compound	case	method	remark	shortest nonbonded O···Cu distance between adsorbate O and surface Cu [Å]
Mn2(CO)10 on clean Cu(111)	associative (non-dissociative) adsorption at 0.67 nm⁻²	r2SCAN+rVV10	at best metastable, as a reacted form is lower in r2SCAN+rVV10	2.95